Computed values

Compound; System; Method; Remark; Result
CH3O(ads) on Ru(0001) precovered with cyclopentadienyl (Cp) groups at 1.3 per nm²; 1.59 nm² surface supercell; optB88-vdW//rev-vdW-DF2; the same calculation in rev-vdW-DF2 missed its lab check on clean surfaces; formation energy (against CH4(g), H2O(g) and H2(g)) 0.35 eV
F on O's site in amorphous InGaZnO4 of low density (5.53 g/cm³); at an O site originally bonded to Ga at 1.90 Å, Zn at 2.02 Å, In at 2.11 Å, Zn at 2.12 Å, Fermi level at the conduction band minimum, against ½F2 and ½O2; DD-PBE0; "a learned potential made the glass; not checked against measurements; one site in one model; it settled at another place or with other bonds"; formation energy (charge +1) -0.62 eV
interstitial H near the interface of monoclinic ZrO2(001) on amorphous SiO2; 6.8 Å into the amorphous SiO2 from interface 2, bonded to 1 O at charge +1, bonded to 1 Si at charge -1, Fermi level at the VBM of monoclinic ZrO2, against H2 molecules; HISS; "one site in one model; its depth differs with its charge; not checked against measurements"; formation energy (charge +1) -3.21 eV
Cu(acac) adsorbed on Al/Cu-terminated θ-CuAl2(101); acac: acetylacetonate; rev-vdW-DF2; "this method missed its lab check; some starts fell apart, so it may be short-lived"; formation energy (against Cu(s), CH4(g), H2O(g) and H2(g)) 3.57 eV
O at an interstitial site near the interface between (001)-oriented silicon and its SiO2 overlayer in model 3; 0.1 Å inside the Si at interface 1, bonds to 2 Si in the 0 charge state and to 2 Si in the -2 charge state, Fermi level at Si VBM, against molecular O2; DFT (r2SCAN); "one site in one model; its rebonding leaves an atom further out short of a bond; not checked against measurements"; "formation energy (charge -1) -0.62 eV; formation energy (charge -2) 0.20 eV"
interstitial O atom in the vicinity of the a-HfO2/a-InGaZnO4 interface; 0.8 Å into the amorphous InGaZnO4 from interface 2, bonded to 1 Hf + 1 In + 1 O at charge +1, bonded to 1 Ga + 2 Hf at charge -2, Fermi level at the VBM of amorphous InGaZnO4, against O2 molecules; DFT (r2SCAN); "one site in one model; not checked against measurements"; "formation energy (charge +1) -0.65 eV; formation energy (charge 0) 0.07 eV"
interstitial O atom in the vicinity of the a-HfO2/a-InGaZn4O7 interface; 1.6 Å into the amorphous HfO2 from interface 2, bonded to 1 O at charge +2, bonded to 1 Hf + 1 In + 2 Zn at charge -2, Fermi level at the VBM of amorphous InGaZn4O7, against O2 molecules; hybrid DFT (HSE06); "one site in one model; not checked against measurements"; formation energy (charge 0) 0.97 eV
Ti(N(CH3)2)3Cp adsorbed on N/Ti-terminated TiN(100); -; r2SCAN+rVV10//rev-vdW-DF2; the same calculation in rev-vdW-DF2 missed its lab check; formation energy (against Ti(N(CH3)2)3Cp(g)) -1.76 eV
adsorbed AlH(Me-amd) on the mixed Al/Ru-terminated RuAl(110) surface; Me-amd: N,N'-dimethylacetamidinate; RPBE//rev-vdW-DF2; the same calculation in rev-vdW-DF2 missed its lab check; formation energy (against Al(s), CH4(g), NH3(g) and H2(g)) 2.59 eV
atomic hydrogen adsorbed on iridium (211) with fluorine preadsorbed at 12.8 atoms/nm²; 1.09 nm² surface supercell; r2SCAN+rVV10//rev-vdW-DF2; the same calculation in rev-vdW-DF2 missed its lab check on clean surfaces; "formation energy (against H2(g)) -0.41 eV; change in adsorption energy from the clean surface (positive if weaker) 0.50 eV"
Pt(CH3)(cod) adsorbed on Pt(111); cod: 1,5-cyclooctadiene; r2SCAN+rVV10//rev-vdW-DF2; the same calculation in rev-vdW-DF2 missed its lab check; formation energy (against Pt(s), CH4(g) and H2(g)) 7.62 eV
oxygen vacancy near the a-SiO2/β-Ga2O3(-201) interface; 3.0 Å into the amorphous SiO2 from interface 1, at a site bonded to 2 Si, Fermi level at the VBM of β-Ga2O3, against O2 molecules; hybrid DFT (HSE06); "one site in one model; not checked against measurements"; "formation energy (charge +1) 3.83 eV; formation energy (charge 0) 5.36 eV"
interstitial N atom in the vicinity of the a-Al2O3/a-InGa3Zn2O8 interface; 0.7 Å into the amorphous InGa3Zn2O8 from interface 2, bonded to 1 In + 2 O at charge +3, bonded to 1 Ga + 1 O + 2 Zn at charge -1, Fermi level at the VBM of amorphous InGa3Zn2O8, against N2 molecules; DFT (r2SCAN); "one site in one model; includes a wider rearrangement of the stack; not checked against measurements"; "formation energy (charge +2) 0.20 eV; formation energy (charge +1) 1.53 eV"
V_Si near the interface of Hf0.5Zr0.5O2 over SiO2 on Si(001); 7.2 Å into the Si from interface 1, upper (001) face of Si against SiO2, site bonded to 4 Si, E_F at the Si VBM, vs. Si; hybrid DFT (HSE06); "one site in one model; the defect moves or rebonds away from this site; not checked against measurements"; formation energy (charge -1) 4.73 eV